Simulation summary

compound & theory & remark & result \\
\hline
K$_2$Se(110) (Fm$\bar{3}$m)/BP(110) (F$\bar{4}$3m) interface & r2SCAN+rVV10 & - & separation work 0.71 J/m2; closest atomic contact across the interface 2.18 Å; dipole potential step across the interface -2.78 eV \\
Ca(100) (Fm$\bar{3}$m)/Ba$_3$GeO(010) (Pnma) & r2SCAN+rVV10 with HSE06 band edges & this method failed a lab check: a barrier's change between two metals on one substrate & n-type SBH 0.05 eV; p-type SBH 0.53 eV \\